crystal; symmetry; method; average ε_∞; zero-frequency electronic refractive index (directional average); signed birefringence (n_ε − n_ω); observed
quartz-type beryllium fluoride; P3121, #152; DFT-PBEsol; 1.783; 1.335; 0.003; BeF2 (amorphous): refractive index 1.3 (at 1-1.5 um wavelength)